InGaZnO4 (amorphous, low density, 5.53 g/cm³), In atom (with a share of the trapped electrons; neighbours O at 2.14, 2.18, 2.18 and 2.59 Å; nearest metal Zn at 2.64 Å; 2.88 Å from the defect) at an O vacancy holding one H (charge -1; as H on metal; the missing O was bonded to 1 Ga and 2 Zn; nearest metals Ga at 1.8 Å, Zn at 2.1 Å, Zn at 2.6 Å, In at 2.9 Å and Ga at 3.1 Å) by r²SCAN (remark: such values missed their lab check, which had only other elements; a learned potential made the glass; the structure isn't a minimum in HSE06; it may ionize in a larger cell; metals trap two of the electrons, and in HSE06 such forms are almost never as stable as charge +1; includes a lasting rearrangement of the glass) -> nuclear quadrupole interaction constant C_Q(¹¹⁵In) -335 MHz, asymmetry parameter η of the electric field gradient tensor 0.55
WF6-adsorbed α-quartz SiO2 (0001) surface, 9.7 geminal silanol groups/nm², intact molecule, surface coverage 0.70 nm^-2 by RPA@PBEsol//r²SCAN+rVV10 (remark: not checked against measurements) -> adsorption energy (negative if bound) -0.23 eV